Crystal  Symmetry  System  Functional  Remark  Ordinary weak-field Hall coefficient at 295 K (negative if electron-like) (field along a) [×10⁻¹⁰ m³/C]  Ordinary weak-field Hall coefficient at 295 K (negative if electron-like) (field along c) [×10⁻¹⁰ m³/C]  Ordinary weak-field Hall coefficient at 295 K (negative if electron-like) (averaged over directions) [×10⁻¹⁰ m³/C]
3R-Ta2CS2  R-3m  r2SCAN structure  r²SCAN + spin-orbit coupling + Boltzmann transport with a constant mean free path  the same calculation in r2SCAN missed its lab check; without dispersion, so weakly bound layers or chains may lie too far apart; so anisotropic that a polycrystal's value can lie far from the mean; numerically unsure, as it hardly conducts in one direction  5.67  -4.82  2.18